DFT results

1T-HfS2 [P-3m1], interstitial W by HSE06 (remark: a lower state may be missing; a charge may not be stable; a further charge may be stable; this method missed its lab check) -> highest stable charge 4 e
hexagonal MoTe2, N-on-Te substitution (NTe) by DD-RSH-CAM (remark: this method missed its lab check) -> highest stable charge 0.00 e, lowest stable charge -1 e
bixbyite In2O3, Pb-on-In substitution (PbIn), substitutional on Wyckoff letter d (multiplicity 24), surrounded by 6 oxygen atoms averaging 2.19 Å away by r2SCAN with HSE06 band edges (remark: a further charge may be stable; this method missed its lab check) -> highest stable charge 1 e, lowest stable charge 0.00 e
HfO2 [Pca21], Ba on Hf's site by DD-RSH-CAM (remark: a further charge may be stable) -> highest stable charge 0.00 e, lowest stable charge -2 e